Computed values

When Si (100) covered by La4Rh3 is calculated with r²SCAN with HSE06 band edges (remark: this method failed its lab check), the Φ_Bn is 0.46 eV and the Φ_Bp is 0.66 eV.
When AlP (001) covered by TiC is calculated with r²SCAN with HSE06 band edges (remark: this method failed a lab check: a barrier's change between two contacts on one III–V crystal; this method failed a lab check: a barrier's change between two nitrides or other such compounds on Si or Ge), the Φ_Bn is 0.57 eV and the Φ_Bp is 1.69 eV.
When 6H-SiC (000-1) covered by Ta2B is calculated with r²SCAN with HSE06 band edges (remark: this method failed its lab check), the Φ_Bn is 1.13 eV and the Φ_Bp is 1.78 eV.
When the a-Ta0.7In0.3O2.2/GaN interface is calculated with r²SCAN with hybrid band edges (remark: a learned potential made the glass; this method failed a lab check: barrier for electrons), the electron barrier height is 0.999 eV.